Simulation summary

crystal, symmetry, method, calculated smallest direct gap [eV]
C18H22As2O4, P-1, HSE06+D3, 3.637
Sc4SSeTe4, R3m, HSE06, 1.296